First-principles data

V_O with added H near the a-SiO2/a-InGaZnO4 interface, at a depth of 5.6 Å in amorphous SiO2 from interface 1 by DFT-HSE06 (remark: one site in one model; not checked against measurements) -> energy to release H to an interstitial site 4.1 Å into amorphous SiO2, Fermi level at the CBM of amorphous InGaZnO4 1.44 eV